| formula | symmetry | system | theory | me* [m_e] |
|---|---|---|---|---|
| Al6As5BP2 | Imm2 | +1% biaxial strain parallel to (001) | PBEsol | 0.33 |
| AgAlTe4Zr | I-4 | - | BEEF-vdW | 0.66 |